Simulation summary

According to PET-MAD-S 1.6 (machine-learned potential), AuSn4 (I41/a) has a ΔE relative to Ccce of 37.60 meV/atom.